According to optB88-vdW, Mg3AgCu2 (P4/mmm) has a density of states within about 0.4 eV of the Fermi level of 0.301 states/eV per atom.

According to vdW-DF-C09, AlIrLu (P6̄2m) (remark: doubtful: it includes the strain energy of another functional's geometry) has a formation energy of -0.9 eV/atom.